DFT results

a collision-limit estimate on ωB97M(2)//PBE0-D3(BJ) gives the gas-phase reaction Ru(CO)4(N2) → Ru(CO)3(N2) + CO (remark: not checked against measurements) a log10 of an upper bound on the high-pressure rate constant in s⁻¹ (200 °C) of 5.3, a log10 of an upper bound on the high-pressure rate constant in s⁻¹ (300 °C) of 7.6 and a log10 of an upper bound on the high-pressure rate constant in s⁻¹ (400 °C) of 9.2.
rev-vdW-DF2 gives an antiparallel bilayer of BN sliding from Ab Ba to Ab Cb stacking (registry given bottom first, anions in caps) (remark: not checked against measurements) a lattice constant (fixed at the lone layer's) of 2.509 Å.
DFT (PBEsol) predicts that B at the Σ5 (210)[001] symmetric tilt grain boundary in fcc Cu (one solute atom per 0.86 nm²) (remark: only its sign in r2SCAN was checked against measurements) has a Rice-Wang change in the work of separation per solute atom (negative if embrittling) (solute at its most stable site on either fracture surface) of 0.59 eV.
harmonic transition-state theory on rev-vdW-DF2 gives the dissociation step *Rh(CH3)(CO)2 → *Rh(CO)2 + *CH3 on the (110) facet of RhAl terminated by both Al and Rh (remark: this method missed its lab check on barriers) a log10 of the forward rate constant in s⁻¹ (200 °C) of 7.8, a log10 of the forward rate constant in s⁻¹ (300 °C) of 8.5, a log10 of the forward rate constant in s⁻¹ (400 °C) of 9.1 and a log10 of the backward rate constant in s⁻¹ (300 °C, per site at unit coverages) of 5.3.